Within PET-OMat-S (machine-learned potential), Cu12Al3Sn (No. 187) is found to have a polycrystalline shear modulus in the Voigt-Reuss-Hill approximation of 46.00 GPa, a Young's modulus (Voigt–Reuss–Hill average) of 122.8 GPa, a Γ-point frequency of the computational cell's topmost phonon branch of 284.7 cm⁻¹, a mixing energy relative to Cu3Sn and Cu3Al in the P63/mmc structure of 17.93 meV/atom, a ν_VRH of 0.335 and a polycrystalline longitudinal sound velocity of 4.894 km s⁻¹.
Within PET-OMat-S (machine-learned potential), PdPS (No. 198) is found to have a polycrystalline longitudinal sound velocity of 5.259 km s⁻¹, a transverse wave speed cT in a polycrystalline solid of 2.646 km s⁻¹ and a Debye temperature from elastic constants of 344.4 K.